Simulation summary

Crystal, Space group, Case, Functional, Work function [eV]
SrPd2Cu3, P6/mmm, "(10-10) face, terminated by SrCu over Pd", DFT-r2SCAN, 2.73